We ran rev-vdW-DF2//r2SCAN+rVV10 on the reaction [CH3S]* + Mo(CO)6 → [CH3S]Mo(CO)5* + CO at a full inhibitor layer of methanethiol (bound by MeSH → CH3S* + ½ H2; 6.2 per nm²), less one molecule per cell, on clean (100) surface of TiN (surface cell area 1.78 nm²) (remark: not checked against measurements) and found that its ΔE_TS (vs. separated reactants) is 1.30 eV, its barrier height measured from the adsorbed state is 1.61 eV, its adsorbed-product state energy with respect to the isolated reactants is 0.86 eV and its reaction energy from the separated reactants to the separated products is 0.87 eV.
We ran transition-state theory on rev-vdW-DF2//r2SCAN+rVV10 on the reaction [C4H9S]* + MoF6 → F* + [C4H9S]MoF5* at a full inhibitor layer of butanethiol (bound by BuSH → C4H9S* + ½ H2; 5.9 per nm²) on clean Mo(110) (1.54 nm² supercell, gas pressure 10 Pa) (remark: not checked against measurements; each molecule is taken to wait as the bound ion; from a constrained structure, not a true saddle; the adsorbed precursor is ionized, so this holds only at about one per cell; the top may be a constrained point on the way into the layer; with estimated vibrations) and found that its log10 of the rate constant from the adsorbed state in s⁻¹ at 400 °C is -3.0.
We ran r2SCAN+rVV10 on the reaction O-H* + Hf(NMe2)4 → O-Hf(NMe2)3* + HNMe2 (Hf(NMe2)4 = tetrakis(dimethylamido)hafnium) at a full inhibitor layer of 1,2-ethanedithiol (bound by ethanedithiol + OH* → C2H5S2* + H2O; 3.3 per nm²) on amorphous HfO2 with 6.7 OH per 100 Å² of surface (surface cell area 1.19 nm²) (remark: not checked against measurements; from a constrained structure, not a true saddle; one patch of a glass that a learned potential made) and found that its ΔE_TS (vs. separated reactants) is 0.73 eV, its barrier height measured from the adsorbed state is 1.58 eV and its change in transition-state energy on inhibition, inhibited minus uninhibited, most favourable site on each surface is 2.78 eV.
When tetrakis(ethylmethylamido)hafnium adsorbed on Si0.5Ge0.5(100)-(2×1) with the dangling bond of each dimer atom saturated by one H (surface cell area 1.22 nm²) is calculated with ωB97M-V//r2SCAN+rVV10 (remark: not checked against measurements; crowded by its periodic images; one random arrangement of the alloy), the E_ads of the molecule (negative = bound) is -1.01 eV.
When the initial uptake of bis(cyclopentadienyl)ruthenium with no inhibitor on a-MoO3 vs. a-SiO2 substrate pair (the former modeling Mo native oxide with 4.1 OH/nm², the latter with 4.1 OH/nm²) (precursor partial pressure 10 Pa) is calculated with transition-state theory on HSE06-D3(BJ)//r2SCAN+rVV10 (no better than guessing on published processes) (remark: r2SCAN+rVV10 missed its lab check on sticking probabilities; first steps on ideal surfaces, not a film's selectivity; one patch of a glass that a learned potential made; the limits are for a further step that takes 1 s or no time; the slab has a lower form; this approach missed its lab check on selectivity; uptake on oxidised Mo is rough), the lower limit of log10 of the uptake rate on oxidized Mo over that on SiO2 at 150 °C is 6.6, the lower limit of log10 of the uptake rate on oxidized Mo over that on SiO2 at 250 °C is 4.5, the log10 of the oxidized-Mo/SiO2 uptake rate ratio, upper limit, at 150 °C is 18.2 and the log10 of the oxidized-Mo/SiO2 uptake rate ratio, upper limit, at 250 °C is 14.7.
We ran optB88-vdW//r2SCAN+rVV10 on bis(ethylcyclopentadienyl)ruthenium adsorbed on a full inhibitor layer of butyltrihydroxysilane (bound by Si(nBu)(OH)3 → SiC4H11O3* + ½ H2; 5.1 per nm²), less one molecule per cell, on clean Ru(0001) (surface cell area 1.57 nm²) (remark: not checked against measurements; the reference layer relaxed to a lower form) and found that its E_ads of the molecule (negative = bound) is -0.79 eV.
When the reaction O-[C6H11]* + Ru(EtCp)2 → O-Ru(EtCp)* + [C6H11]EtCp (Ru(EtCp)2 = bis(ethylcyclopentadienyl)ruthenium) at a full inhibitor layer of 3-hexyne (bound by hexyne + H* → C6H11*; 2.7 per nm²), less one molecule per cell, on amorphous MoO3 with an OH density of 4.1 nm⁻², as a model of native Mo oxide (1.46 nm² supercell, gas pressure 10 Pa) is calculated with transition-state theory on optB88-vdW//r2SCAN+rVV10 (remark: not checked against measurements; one patch of a glass that a learned potential made; with estimated vibrations), the log10(net TOF / s⁻¹) at 150 °C, without competing reactions is -31.6, the log10(net TOF / s⁻¹) at 250 °C, without competing reactions is -25.8 and the log10(net TOF / s⁻¹) at 350 °C, without competing reactions is -21.8.
When the reaction N-H* + Hf(MeCp)2Me(OMe) → N-Hf(MeCp)2Me* + MeOH (Hf(MeCp)2Me(OMe) = methoxo(methyl)bis(methylcyclopentadienyl)hafnium) on Si(100)-(2×1) with one Si–NH2 and one Si–H per dimer and all Si–NH2 sites along the same edge of the row (surface cell area 1.18 nm²) is calculated with ωB97M-V//r2SCAN+rVV10 (remark: r2SCAN+rVV10 missed its lab check on barriers; a lower path may exist; crowded by its periodic images), the barrier height measured from the adsorbed state is 1.14 eV.